Relaxed structures from a DFT study of Ca on Zr's site next to Nb on Zr's site in ZrO2 (P21/c)

They can include metastable forms and reference structures, such as a clean host or a free molecule. Learned potentials proposed many of the starting structures, and made any amorphous part.

A periodic cell (CaNbO96Zr46, charge -1), relaxed in HSE06:
144
Lattice="-4.2653 -10.3944 -5.2491 4.2653 -10.3944 5.2491 -11.1837 5.1972 5.2491" pbc="T T T"
Zr -3.375 -10.175 -3.731
O -4.951 -9.071 -2.713
O -4.494 -11.728 -2.476
O -4.477 -6.544 -2.512
O -2.621 -14.692 -1.838
O -7.767 -9.511 -1.831
O -2.605 -9.491 -1.836
O -2.678 -4.284 -1.773
Zr -6.05 -10.611 -1.517
Zr -6.051 -5.423 -1.545
Zr -3.814 -13.208 -1.095
Zr -8.962 -8.018 -1.098
Zr -3.815 -8.022 -1.099
O -2.096 -17.295 -0.788
O -7.25 -12.102 -0.796
O -2.118 -12.088 -0.783
O -12.396 -6.901 -0.792
O -7.246 -6.913 -0.804
O -2.113 -6.893 -0.787
O -5.331 -3.903 -0.17
O -5.38 -14.322 -0.126
O -0.249 -14.316 -0.12
O -10.531 -9.132 -0.118
O -5.387 -9.133 -0.11
O -0.223 -9.122 -0.126
O -10.51 -3.931 -0.117
O -0.258 -3.942 -0.122
O -0.146 -19.424 -0.012
O -4.926 -11.657 0.138
O -10.07 -6.464 0.127
O -4.933 -6.452 0.109
O -3.051 -13.886 0.793
O -8.202 -8.688 0.793
O -3.07 -8.687 0.793
O -13.277 -3.529 0.79
O -8.184 -3.495 0.794
O -3.104 -3.484 0.778
Zr -1.322 -17.991 1.088
Zr -6.501 -12.779 1.101
Zr -1.342 -12.78 1.101
Zr -11.653 -7.575 1.098
Zr -6.495 -7.583 1.093
Zr -1.347 -7.591 1.101
Zr -11.641 -2.375 1.108
Zr -6.488 -2.367 1.098
Zr -1.337 -2.383 1.105
Zr -4.25 -15.374 1.528
Zr 0.888 -15.373 1.505
Zr -9.407 -10.174 1.536
Zr -4.249 -10.182 1.541
Zr 0.939 -10.165 1.533
Zr -9.399 -4.978 1.526
Zr -4.259 -4.998 1.522
Zr 0.905 -4.974 1.519
Zr -4.244 0.22 1.522
O -2.533 -16.467 1.828
O -7.694 -11.29 1.838
O -2.527 -11.294 1.844
O -12.84 -6.099 1.846
O -7.682 -6.082 1.811
O -2.544 -6.085 1.826
O -7.691 -0.882 1.825
O -2.535 -0.891 1.818
O -5.81 -14.252 2.507
O -0.651 -14.26 2.513
O -5.823 -9.061 2.505
O -0.777 -9.079 2.482
O -10.973 -9.042 2.509
O -10.958 -3.858 2.508
O -5.818 -3.869 2.478
O -0.683 -3.859 2.496
O -5.823 1.34 2.506
O -5.356 -6.54 2.724
O -0.222 -6.535 2.739
O -5.369 -1.333 2.744
O -5.348 -16.927 2.755
O -0.198 -11.821 2.815
O -10.51 -11.683 2.759
O -5.366 -11.728 2.756
O -10.507 -6.521 2.754
O -10.514 -1.331 2.757
O -8.616 -14.696 3.421
O -3.484 -14.693 3.422
O -8.644 -9.502 3.415
O -3.506 -9.526 3.434
O 1.511 -9.457 3.365
O -8.637 -4.311 3.416
O -3.492 -4.304 3.403
O -8.655 0.905 3.411
Zr -6.931 -15.809 3.726
Zr -12.09 -10.611 3.727
Zr -6.934 -10.611 3.731
Zr -1.768 -10.617 3.728
Zr -12.083 -5.417 3.73
Zr -6.928 -5.425 3.713
Zr -1.787 -5.418 3.724
Zr -12.065 -0.232 3.738
Zr -6.944 -0.209 3.72
Zr -4.696 -8.018 4.15
Zr 0.444 -8.021 4.141
Zr -4.693 -2.823 4.148
Zr -9.874 2.416 4.135
Zr -9.834 -13.217 4.156
Zr -4.689 -13.208 4.158
Nb 0.495 -13.242 4.161
Zr -9.84 -8.011 4.155
Zr -9.83 -2.823 4.151
O 2.012 -12.243 4.449
O -8.11 -6.939 4.406
O -2.979 -6.913 4.443
O -8.128 -1.697 4.444
O -8.132 -12.08 4.478
O -2.982 -12.096 4.467
O -6.255 -9.137 5.13
O -1.12 -9.144 5.141
O -6.262 -3.931 5.103
O -5.798 -6.45 5.323
O -5.797 -11.658 5.381
O -0.631 -11.686 5.368
O -10.946 -11.619 5.367
O -10.984 -6.468 5.376
O -0.675 -6.444 5.38
O -10.955 -1.264 5.364
O -5.798 -1.261 5.371
O -10.941 3.86 5.447
O -9.088 -8.715 6.038
O -3.94 -8.676 6.045
O 1.214 -8.685 6.049
O -9.069 -3.479 6.028
O -3.924 -3.498 6.023
O -9.079 1.688 6.033
Zr -2.228 -7.569 6.353
Zr -7.371 -7.55 6.352
Zr -7.353 -2.371 6.353
Zr -5.144 -10.158 6.781
Zr -5.147 -4.99 6.783
O -8.613 -6.123 6.947
O -8.592 -11.283 7.115
O -3.388 -6.066 7.07
O -8.578 -0.894 7.084
O -6.602 -3.772 7.71
O -6.749 -9.084 7.764
O -6.128 -6.6 7.898
Ca -7.81 -5.361 8.971

A periodic cell (CaNbO96Zr46, charge -2, net moment 1 μB), relaxed in HSE06:
144
Lattice="-4.2653 -10.3944 -5.2491 4.2653 -10.3944 5.2491 -11.1837 5.1972 5.2491" pbc="T T T"
Zr -3.381 -10.172 -3.733
O -4.955 -9.067 -2.745
O -4.489 -11.73 -2.519
O -4.48 -6.547 -2.505
O -2.609 -14.682 -1.832
O -7.774 -9.522 -1.803
O -2.631 -9.495 -1.845
O -2.611 -4.303 -1.833
Zr -6.053 -10.613 -1.527
Zr -6.043 -5.416 -1.533
Zr -3.819 -13.211 -1.103
Zr -8.96 -8.014 -1.09
Zr -3.802 -8.015 -1.093
O -2.103 -17.27 -0.779
O -7.246 -12.116 -0.804
O -2.177 -12.06 -0.787
O -12.378 -6.901 -0.792
O -7.247 -6.911 -0.796
O -2.122 -6.882 -0.787
O -0.312 -9.064 -0.207
O -0.245 -19.529 -0.112
O -0.232 -14.364 -0.117
O -5.39 -14.331 -0.126
O -10.533 -9.124 -0.107
O -5.389 -9.129 -0.122
O -10.52 -3.934 -0.133
O -5.379 -3.933 -0.124
O -0.234 -3.922 -0.123
O -4.94 -11.655 0.119
O -10.057 -6.458 0.112
O -4.927 -6.456 0.123
O -3.061 -13.893 0.786
O -8.208 -8.683 0.805
O -3.069 -8.681 0.803
O -13.347 -3.505 0.785
O -8.195 -3.49 0.794
O -3.055 -3.487 0.803
Zr -1.347 -17.977 1.094
Zr -6.499 -12.781 1.095
Zr -1.35 -12.768 1.089
Zr -11.64 -7.565 1.1
Zr -6.491 -7.578 1.099
Zr -1.306 -7.619 1.109
Zr -11.64 -2.384 1.097
Zr -6.487 -2.374 1.095
Zr -1.347 -2.373 1.089
Zr -4.25 -15.378 1.517
Zr 0.897 -15.376 1.52
Zr -9.411 -10.177 1.54
Zr -4.256 -10.176 1.528
Ca 0.902 -10.233 1.535
Zr -9.401 -4.975 1.523
Zr -4.235 -4.986 1.532
Zr 0.898 -4.973 1.526
Zr -4.257 0.224 1.532
O -2.539 -16.476 1.836
O -7.692 -11.284 1.825
O -2.565 -11.283 1.824
O -12.851 -6.089 1.829
O -7.686 -6.092 1.834
O -2.532 -6.099 1.833
O -7.677 -0.875 1.817
O -2.546 -0.883 1.831
O -5.812 -14.258 2.495
O -0.678 -14.303 2.49
O -5.837 -9.058 2.501
O -10.969 -9.041 2.514
O -10.964 -3.869 2.473
O -5.815 -3.865 2.503
O -0.68 -3.861 2.499
O -5.823 1.345 2.522
O -0.782 -9.001 2.599
O -5.351 -16.928 2.744
O -5.374 -11.735 2.745
O -10.503 -6.519 2.716
O -5.361 -6.537 2.744
O -0.178 -6.516 2.736
O -10.515 -1.33 2.743
O -5.361 -1.336 2.746
O -0.313 -11.825 2.782
O -10.509 -11.725 2.758
O -8.619 -14.687 3.41
O -3.493 -14.703 3.42
O -8.647 -9.511 3.432
O -3.53 -9.532 3.434
O -8.64 -4.312 3.413
O -3.493 -4.32 3.424
O -8.639 0.899 3.417
O 1.722 -9.492 3.592
Zr -6.926 -15.808 3.713
Zr -12.086 -10.62 3.726
Zr -6.946 -10.621 3.725
Zr -1.767 -10.603 3.712
Zr -12.085 -5.409 3.731
Zr -6.937 -5.422 3.728
Zr -1.77 -5.436 3.713
Zr -12.087 -0.226 3.732
Zr -6.922 -0.211 3.726
Zr -9.865 -13.236 4.148
Zr -4.683 -13.208 4.149
Zr 0.446 -13.214 4.143
Zr 0.472 -8.063 4.143
Zr -4.69 -8.024 4.15
Zr -9.84 2.389 4.147
Zr -9.867 -7.992 4.163
Zr -9.838 -2.825 4.178
Zr -4.695 -2.824 4.154
O -2.977 -6.921 4.448
O -8.107 -1.681 4.411
O -8.135 -12.11 4.455
O -2.988 -12.103 4.462
O 2.166 -12.094 4.46
O -8.138 -6.896 4.473
O -6.253 -9.148 5.128
O -6.261 -3.94 5.127
O -1.124 -9.147 5.173
O -11.037 -6.558 5.262
O -10.978 3.949 5.344
O -10.942 -11.677 5.376
O -5.804 -11.667 5.374
O -0.654 -11.66 5.384
O -5.792 -6.468 5.358
O -0.662 -6.457 5.367
O -5.784 -1.254 5.364
O -10.959 -1.24 5.365
O -3.939 -3.488 6.042
O -9.069 -3.356 6.004
O -9.092 1.732 6.049
O -9.098 -8.66 6.065
O -3.943 -8.676 6.053
O 1.176 -8.641 6.106
Zr -2.218 -7.578 6.345
Zr -7.401 -2.384 6.33
Zr -7.344 -7.583 6.363
Zr -5.131 -10.182 6.781
Zr -5.147 -4.989 6.79
O -8.575 -11.293 7.081
O -3.398 -6.071 7.066
O -8.549 -0.838 7.066
O -8.353 -6.06 7.16
O -6.706 -9.067 7.757
O -6.698 -3.864 7.764
O -6.113 -6.548 7.996
Nb -7.828 -5.443 8.942

A periodic cell (CaNbO96Zr46, charge -3, net moment 2 μB), relaxed in HSE06:
144
Lattice="-4.2653 -10.3944 -5.2491 4.2653 -10.3944 5.2491 -11.1837 5.1972 5.2491" pbc="T T T"
Zr -3.384 -10.17 -3.731
O -4.963 -9.071 -2.721
O -4.496 -11.722 -2.514
O -4.483 -6.557 -2.505
O -2.61 -14.673 -1.839
O -7.781 -9.523 -1.798
O -2.624 -9.491 -1.848
O -2.621 -4.331 -1.834
Zr -6.055 -10.612 -1.524
Zr -6.039 -5.411 -1.536
Zr -3.825 -13.207 -1.111
Zr -8.96 -8.011 -1.092
Zr -3.804 -8.018 -1.09
O -2.101 -17.258 -0.768
O -7.248 -12.118 -0.806
O -2.181 -12.054 -0.787
O -12.369 -6.903 -0.799
O -7.243 -6.913 -0.8
O -2.121 -6.89 -0.784
O -0.308 -9.067 -0.207
O -0.247 -14.356 -0.123
O -5.391 -14.324 -0.132
O -10.53 -9.127 -0.11
O -5.392 -9.13 -0.114
O -10.513 -3.938 -0.136
O -5.386 -3.937 -0.119
O -0.234 -3.93 -0.123
O -0.221 -19.472 -0.047
O -4.943 -11.654 0.121
O -10.052 -6.46 0.112
O -4.924 -6.46 0.119
O -3.065 -13.889 0.783
O -8.208 -8.679 0.805
O -3.071 -8.686 0.804
O -13.313 -3.528 0.776
O -8.196 -3.486 0.797
O -3.06 -3.502 0.82
Zr -1.34 -17.982 1.099
Zr -6.501 -12.784 1.092
Zr -1.348 -12.771 1.089
Zr -11.644 -7.564 1.095
Zr -6.49 -7.579 1.097
Zr -1.304 -7.621 1.11
Zr -11.635 -2.386 1.098
Zr -6.484 -2.375 1.094
Zr -1.358 -2.351 1.062
Zr -4.246 -15.377 1.516
Zr 0.898 -15.378 1.516
Zr -9.412 -10.178 1.539
Zr -4.258 -10.178 1.531
Ca 0.914 -10.239 1.55
Zr -9.4 -4.977 1.521
Zr -4.239 -4.989 1.53
Zr 0.894 -4.965 1.521
Zr -4.257 0.228 1.53
O -2.539 -16.465 1.838
O -7.691 -11.284 1.82
O -2.572 -11.288 1.825
O -12.846 -6.094 1.835
O -7.68 -6.086 1.824
O -2.534 -6.105 1.833
O -7.677 -0.872 1.812
O -2.557 -0.881 1.84
O -5.806 -14.254 2.493
O -0.681 -14.309 2.481
O -5.838 -9.058 2.5
O -10.968 -9.036 2.509
O -10.958 -3.871 2.475
O -5.816 -3.866 2.504
O -0.682 -3.858 2.494
O -5.824 1.348 2.519
O -0.799 -9.005 2.593
O -5.346 -16.928 2.745
O -5.376 -11.735 2.747
O -10.498 -6.517 2.714
O -5.362 -6.542 2.737
O -0.178 -6.516 2.73
O -10.51 -1.333 2.744
O -5.365 -1.337 2.746
O -0.323 -11.828 2.782
O -10.507 -11.708 2.763
O -8.607 -14.683 3.401
O -3.493 -14.702 3.424
O -8.643 -9.512 3.418
O -3.534 -9.537 3.435
O -8.637 -4.314 3.412
O -3.498 -4.329 3.43
O -8.641 0.903 3.411
O 1.709 -9.464 3.58
Zr -6.927 -15.808 3.708
Zr -12.088 -10.619 3.728
Zr -6.946 -10.622 3.726
Zr -1.765 -10.603 3.711
Zr -12.081 -5.413 3.731
Zr -6.936 -5.427 3.727
Zr -1.767 -5.435 3.709
Zr -12.087 -0.23 3.73
Zr -6.928 -0.206 3.722
Zr -4.682 -13.207 4.15
Zr 0.471 -13.207 4.15
Zr 0.484 -8.072 4.136
Zr -9.859 2.404 4.141
Zr -9.865 -13.241 4.156
Zr -9.867 -7.999 4.159
Zr -4.693 -8.025 4.151
Zr -9.836 -2.829 4.179
Zr -4.696 -2.827 4.152
O -8.136 -6.909 4.449
O -2.974 -6.926 4.44
O -8.109 -1.676 4.41
O 2.149 -12.152 4.473
O -8.134 -12.106 4.457
O -2.99 -12.104 4.462
O -6.239 -9.164 5.119
O -6.261 -3.94 5.122
O -1.124 -9.147 5.171
O -11.036 -6.561 5.261
O -5.792 -6.464 5.339
O -10.936 -11.663 5.375
O -5.8 -11.674 5.375
O -0.659 -11.658 5.388
O -0.668 -6.444 5.369
O -5.786 -1.255 5.364
O -10.956 -1.244 5.364
O -10.913 3.923 5.371
O -9.093 -8.706 6.031
O -3.937 -3.485 6.036
O -9.057 -3.365 5.995
O -9.079 1.717 6.038
O -3.941 -8.67 6.053
O 1.172 -8.632 6.119
Zr -2.215 -7.573 6.339
Zr -7.397 -2.378 6.333
Zr -7.36 -7.572 6.369
Zr -5.134 -10.176 6.782
Zr -5.151 -4.991 6.787
O -8.577 -11.312 7.086
O -8.404 -6.15 7.138
O -3.381 -6.057 7.051
O -8.555 -0.844 7.071
O -6.717 -9.076 7.761
O -6.675 -3.829 7.753
O -6.058 -6.557 7.957
Nb -7.763 -5.421 8.942

A periodic cell (CaNbO96Zr46, charge -1), relaxed in DD-r2SCAN (20.6% exact exchange):
144
Lattice="-4.2734 -10.3983 -5.2344 4.2734 -10.3983 5.2344 -11.1317 5.1992 5.2344" pbc="T T T"
Zr -3.381 -10.185 -3.722
O -4.954 -9.072 -2.702
O -4.483 -11.734 -2.477
O -4.467 -6.548 -2.511
O -2.637 -14.723 -1.811
O -7.769 -9.541 -1.807
O -2.622 -9.52 -1.811
O -2.694 -4.311 -1.747
Zr -6.037 -10.611 -1.514
Zr -6.038 -5.421 -1.54
Zr -3.808 -13.208 -1.093
Zr -8.942 -8.017 -1.096
Zr -3.809 -8.021 -1.097
O -2.075 -17.329 -0.809
O -7.214 -12.131 -0.816
O -2.096 -12.117 -0.802
O -12.346 -6.928 -0.81
O -7.21 -6.941 -0.824
O -2.093 -6.92 -0.806
O -5.324 -3.908 -0.163
O -5.371 -14.33 -0.12
O -0.255 -14.326 -0.112
O -10.507 -9.139 -0.112
O -5.379 -9.14 -0.105
O -0.23 -9.129 -0.12
O -10.487 -3.935 -0.111
O -0.263 -3.946 -0.115
O -0.153 -19.436 -0.011
O -4.903 -11.66 0.13
O -10.032 -6.465 0.12
O -4.91 -6.453 0.102
O -3.057 -13.867 0.812
O -8.192 -8.667 0.811
O -3.075 -8.666 0.811
O -13.254 -3.507 0.809
O -8.175 -3.472 0.813
O -3.11 -3.456 0.794
Zr -1.314 -18.002 1.085
Zr -6.476 -12.79 1.097
Zr -1.331 -12.79 1.097
Zr -11.614 -7.583 1.095
Zr -6.47 -7.59 1.091
Zr -1.337 -7.598 1.097
Zr -11.601 -2.382 1.103
Zr -6.462 -2.375 1.093
Zr -1.327 -2.388 1.099
Zr -4.233 -15.385 1.522
Zr 0.892 -15.384 1.503
Zr -9.375 -10.183 1.531
Zr -4.231 -10.191 1.535
Zr 0.942 -10.176 1.531
Zr -9.368 -4.986 1.521
Zr -4.24 -5.003 1.516
Zr 0.906 -4.982 1.515
Zr -4.227 0.214 1.516
O -2.499 -16.446 1.8
O -7.647 -11.271 1.81
O -2.495 -11.274 1.817
O -12.779 -6.079 1.82
O -7.634 -6.059 1.784
O -2.51 -6.061 1.798
O -7.642 -0.86 1.798
O -2.503 -0.867 1.789
O -5.79 -14.256 2.505
O -0.644 -14.261 2.515
O -5.802 -9.063 2.504
O -0.77 -9.075 2.482
O -10.939 -9.045 2.508
O -10.924 -3.858 2.507
O -5.798 -3.869 2.477
O -0.678 -3.858 2.494
O -5.803 1.342 2.505
O -5.314 -16.936 2.74
O -10.462 -11.691 2.744
O -5.332 -11.735 2.741
O -10.459 -6.527 2.739
O -5.322 -6.545 2.711
O -0.202 -6.539 2.724
O -10.467 -1.333 2.742
O -5.334 -1.337 2.727
O -0.178 -11.826 2.796
O -8.595 -14.725 3.431
O -3.479 -14.724 3.434
O -3.498 -9.553 3.443
O -8.623 -9.53 3.425
O 1.494 -9.5 3.385
O -8.617 -4.339 3.429
O -3.484 -4.329 3.412
O -8.631 0.88 3.421
Zr -6.895 -15.811 3.714
Zr -12.038 -10.611 3.716
Zr -6.899 -10.611 3.72
Zr -1.748 -10.615 3.716
Zr -12.033 -5.414 3.718
Zr -6.893 -5.423 3.704
Zr -1.765 -5.415 3.712
Zr -12.018 -0.227 3.727
Zr -6.907 -0.205 3.709
Zr -9.794 -13.218 4.143
Zr -4.66 -13.208 4.145
Nb 0.506 -13.239 4.146
Zr -9.795 -8.009 4.144
Zr -4.666 -8.016 4.137
Zr 0.459 -8.022 4.128
Zr -9.788 -2.819 4.14
Zr -4.664 -2.82 4.135
Zr -9.829 2.42 4.124
O 2.045 -12.273 4.408
O -8.074 -12.109 4.445
O -2.937 -12.126 4.432
O -8.05 -6.969 4.37
O -2.935 -6.94 4.409
O -8.07 -1.724 4.409
O -1.105 -9.152 5.133
O -6.224 -9.143 5.122
O -6.231 -3.936 5.095
O -0.596 -11.692 5.341
O -10.886 -11.624 5.345
O -5.752 -6.451 5.303
O -10.896 -1.262 5.342
O -5.752 -1.261 5.348
O -5.751 -11.661 5.358
O -10.922 -6.469 5.356
O -0.644 -6.446 5.358
O -10.882 3.862 5.422
O -9.054 -8.694 6.041
O -3.921 -8.657 6.046
O -9.041 -3.453 6.036
O -3.906 -3.478 6.025
O -9.045 1.71 6.036
O 1.213 -8.66 6.056
Zr -7.322 -7.559 6.334
Zr -2.196 -7.578 6.334
Zr -7.307 -2.378 6.335
Zr -5.102 -10.169 6.761
Zr -5.108 -4.997 6.764
O -8.536 -6.095 6.901
O -3.336 -6.047 7.03
O -8.508 -0.87 7.043
O -8.524 -11.266 7.076
O -6.705 -9.085 7.748
O -6.562 -3.773 7.694
O -6.075 -6.605 7.874
Ca -7.752 -5.363 8.946

A periodic cell (CaNbO96Zr46, charge -2, net moment 1 μB), relaxed in DD-r2SCAN (20.6% exact exchange):
144
Lattice="-4.2734 -10.3983 -5.2344 4.2734 -10.3983 5.2344 -11.1317 5.1992 5.2344" pbc="T T T"
Zr -3.387 -10.18 -3.724
O -4.959 -9.066 -2.732
O -4.479 -11.736 -2.518
O -4.469 -6.55 -2.505
O -2.628 -14.714 -1.805
O -7.777 -9.549 -1.778
O -2.648 -9.522 -1.819
O -2.629 -4.328 -1.807
Zr -6.041 -10.611 -1.523
Zr -6.031 -5.412 -1.529
Zr -3.816 -13.21 -1.1
Zr -8.94 -8.011 -1.088
Zr -3.798 -8.012 -1.091
O -2.082 -17.301 -0.8
O -7.211 -12.143 -0.822
O -2.155 -12.09 -0.808
O -12.327 -6.929 -0.812
O -7.212 -6.938 -0.815
O -2.104 -6.906 -0.806
O -0.318 -9.07 -0.198
O -0.25 -19.539 -0.108
O -0.24 -14.367 -0.11
O -5.384 -14.337 -0.118
O -10.511 -9.129 -0.1
O -5.382 -9.134 -0.115
O -10.498 -3.936 -0.125
O -5.373 -3.935 -0.117
O -0.241 -3.925 -0.115
O -4.918 -11.656 0.113
O -10.021 -6.456 0.106
O -4.906 -6.455 0.116
O -3.068 -13.871 0.806
O -8.199 -8.66 0.824
O -3.075 -8.658 0.821
O -13.325 -3.478 0.804
O -8.188 -3.464 0.815
O -3.061 -3.463 0.823
Zr -1.339 -17.988 1.09
Zr -6.475 -12.789 1.093
Zr -1.338 -12.776 1.087
Zr -11.602 -7.571 1.098
Zr -6.467 -7.584 1.096
Zr -1.298 -7.624 1.106
Zr -11.602 -2.388 1.095
Zr -6.464 -2.379 1.094
Zr -1.339 -2.378 1.086
Zr -4.233 -15.387 1.513
Zr 0.899 -15.385 1.516
Zr -9.38 -10.184 1.536
Zr -4.239 -10.184 1.524
Ca 0.903 -10.236 1.53
Zr -9.37 -4.981 1.519
Zr -4.22 -4.991 1.527
Zr 0.901 -4.979 1.521
Zr -4.24 0.22 1.526
O -2.507 -16.456 1.809
O -7.646 -11.262 1.8
O -2.533 -11.262 1.798
O -12.789 -6.063 1.802
O -7.639 -6.068 1.807
O -2.503 -6.076 1.809
O -2.515 -0.857 1.805
O -7.63 -0.848 1.791
O -5.793 -14.259 2.495
O -0.674 -14.304 2.49
O -5.817 -9.058 2.502
O -10.935 -9.04 2.513
O -10.93 -3.868 2.474
O -5.797 -3.863 2.503
O -0.676 -3.859 2.498
O -5.804 1.348 2.521
O -0.775 -9.001 2.594
O -5.319 -16.936 2.73
O -10.462 -11.729 2.744
O -5.341 -11.741 2.731
O -10.455 -6.523 2.703
O -5.328 -6.541 2.73
O -0.162 -6.52 2.722
O -10.467 -1.333 2.73
O -5.328 -1.338 2.732
O -0.295 -11.829 2.768
O -8.599 -14.716 3.422
O -3.489 -14.734 3.433
O -3.523 -9.558 3.445
O -8.627 -9.538 3.444
O -8.621 -4.339 3.428
O -3.488 -4.344 3.436
O -8.621 0.872 3.432
O 1.705 -9.521 3.604
Zr -6.891 -15.808 3.703
Zr -12.036 -10.616 3.715
Zr -6.91 -10.618 3.715
Zr -1.747 -10.602 3.701
Zr -12.035 -5.405 3.721
Zr -6.901 -5.417 3.718
Zr -1.75 -5.431 3.703
Zr -12.037 -0.219 3.721
Zr -6.887 -0.206 3.717
Zr -9.821 -13.233 4.136
Zr -4.656 -13.207 4.137
Zr 0.458 -13.212 4.132
Zr 0.483 -8.059 4.13
Zr -4.662 -8.021 4.139
Zr -4.668 -2.818 4.142
Zr -9.797 2.395 4.137
Zr -9.822 -7.989 4.152
Zr -9.795 -2.82 4.167
O -8.077 -12.137 4.421
O -2.946 -12.131 4.43
O 2.19 -12.122 4.429
O -8.079 -6.922 4.44
O -2.935 -6.946 4.416
O -8.045 -1.715 4.374
O -6.223 -9.151 5.121
O -6.231 -3.942 5.12
O -1.109 -9.151 5.163
O -10.978 -6.554 5.246
O -5.748 -6.466 5.336
O -0.632 -6.456 5.345
O -5.741 -1.25 5.344
O -10.901 -1.236 5.342
O -10.919 3.954 5.322
O -10.885 -11.676 5.354
O -5.76 -11.667 5.353
O -0.626 -11.661 5.363
O -3.923 -3.463 6.047
O -9.044 -3.326 6.016
O -3.926 -8.653 6.059
O -9.066 -8.636 6.071
O 1.178 -8.618 6.109
O -9.062 1.761 6.055
Zr -7.299 -7.588 6.346
Zr -2.186 -7.584 6.328
Zr -7.354 -2.389 6.315
Zr -5.092 -10.19 6.762
Zr -5.108 -4.994 6.771
O -8.505 -11.27 7.039
O -3.345 -6.047 7.025
O -8.476 -0.807 7.022
O -8.283 -6.033 7.119
O -6.665 -9.067 7.743
O -6.654 -3.859 7.748
O -6.059 -6.556 7.967
Nb -7.773 -5.44 8.914

A periodic cell (CaNbO96Zr46, charge -3, net moment 2 μB), relaxed in DD-r2SCAN (20.6% exact exchange):
144
Lattice="-4.2734 -10.3983 -5.2344 4.2734 -10.3983 5.2344 -11.1317 5.1992 5.2344" pbc="T T T"
Zr -3.39 -10.178 -3.721
O -4.966 -9.071 -2.708
O -4.486 -11.727 -2.51
O -4.473 -6.56 -2.504
O -2.628 -14.703 -1.811
O -7.784 -9.552 -1.77
O -2.641 -9.518 -1.82
O -2.638 -4.355 -1.806
Zr -6.043 -10.611 -1.518
Zr -6.027 -5.408 -1.53
Zr -3.82 -13.206 -1.106
Zr -8.939 -8.009 -1.089
Zr -3.799 -8.016 -1.087
O -2.082 -17.287 -0.785
O -7.213 -12.146 -0.823
O -2.159 -12.083 -0.805
O -12.319 -6.93 -0.816
O -7.208 -6.94 -0.818
O -2.103 -6.914 -0.801
O -0.314 -9.073 -0.196
O -0.254 -14.361 -0.115
O -5.385 -14.331 -0.123
O -10.507 -9.131 -0.102
O -5.385 -9.135 -0.107
O -10.491 -3.94 -0.127
O -5.38 -3.94 -0.111
O -0.24 -3.932 -0.115
O -0.222 -19.481 -0.045
O -4.921 -11.655 0.116
O -10.016 -6.458 0.107
O -4.903 -6.459 0.114
O -3.072 -13.867 0.805
O -8.199 -8.655 0.825
O -3.077 -8.663 0.823
O -13.288 -3.501 0.798
O -8.189 -3.46 0.82
O -3.068 -3.477 0.842
Zr -1.332 -17.993 1.096
Zr -6.476 -12.792 1.092
Zr -1.337 -12.778 1.088
Zr -11.604 -7.571 1.094
Zr -6.467 -7.585 1.095
Zr -1.297 -7.626 1.107
Zr -11.595 -2.39 1.097
Zr -6.46 -2.38 1.093
Zr -1.349 -2.356 1.061
Zr -4.229 -15.386 1.513
Zr 0.9 -15.387 1.514
Zr -9.38 -10.185 1.535
Zr -4.241 -10.185 1.528
Ca 0.913 -10.24 1.545
Zr -9.368 -4.982 1.519
Zr -4.224 -4.994 1.527
Zr 0.896 -4.972 1.518
Zr -4.24 0.224 1.526
O -2.507 -16.445 1.812
O -7.644 -11.261 1.794
O -2.54 -11.267 1.8
O -12.784 -6.07 1.81
O -7.632 -6.06 1.797
O -2.505 -6.082 1.81
O -2.526 -0.856 1.817
O -7.63 -0.845 1.787
O -5.788 -14.256 2.494
O -0.676 -14.31 2.482
O -5.818 -9.058 2.501
O -10.934 -9.036 2.511
O -10.923 -3.869 2.477
O -5.798 -3.864 2.505
O -0.678 -3.856 2.495
O -5.805 1.352 2.52
O -0.796 -9.003 2.589
O -5.314 -16.936 2.732
O -10.459 -11.711 2.75
O -5.343 -11.74 2.734
O -10.45 -6.521 2.703
O -5.329 -6.546 2.725
O -0.162 -6.519 2.718
O -10.462 -1.335 2.732
O -5.331 -1.338 2.734
O -0.305 -11.832 2.77
O -8.586 -14.711 3.415
O -3.489 -14.733 3.439
O -3.527 -9.563 3.448
O -8.622 -9.539 3.43
O -3.494 -4.353 3.443
O -8.618 -4.341 3.428
O -8.619 0.877 3.426
O 1.689 -9.488 3.59
Zr -6.891 -15.808 3.7
Zr -12.038 -10.615 3.719
Zr -6.909 -10.618 3.717
Zr -1.744 -10.602 3.702
Zr -12.031 -5.409 3.723
Zr -6.899 -5.423 3.718
Zr -1.748 -5.43 3.701
Zr -12.037 -0.222 3.721
Zr -6.892 -0.202 3.714
Zr -9.82 -13.236 4.145
Zr -4.655 -13.206 4.14
Zr 0.482 -13.205 4.139
Zr 0.493 -8.067 4.125
Zr -9.821 -7.996 4.149
Zr -4.664 -8.022 4.141
Zr -4.669 -2.821 4.142
Zr -9.813 2.408 4.133
Zr -9.792 -2.824 4.169
O 2.174 -12.181 4.445
O -8.075 -12.131 4.426
O -2.947 -12.132 4.43
O -2.932 -6.951 4.41
O -8.074 -6.939 4.413
O -8.047 -1.709 4.373
O -6.208 -9.167 5.113
O -6.231 -3.942 5.116
O -1.109 -9.15 5.163
O -10.976 -6.558 5.246
O -5.746 -6.462 5.32
O -0.639 -6.443 5.349
O -5.741 -1.252 5.345
O -10.899 -1.241 5.342
O -10.877 -11.662 5.355
O -5.755 -11.673 5.355
O -0.631 -11.659 5.368
O -10.857 3.927 5.354
O -9.059 -8.686 6.036
O -3.92 -3.461 6.042
O -9.032 -3.336 6.006
O -9.047 1.744 6.045
O -3.924 -8.648 6.059
O 1.174 -8.609 6.125
Zr -2.183 -7.579 6.324
Zr -7.35 -2.384 6.319
Zr -7.314 -7.577 6.352
Zr -5.094 -10.183 6.764
Zr -5.112 -4.996 6.77
O -8.507 -11.289 7.048
O -3.329 -6.034 7.013
O -8.483 -0.815 7.029
O -8.34 -6.125 7.091
O -6.674 -9.076 7.747
O -6.627 -3.822 7.737
O -6.007 -6.565 7.932
Nb -7.71 -5.418 8.915
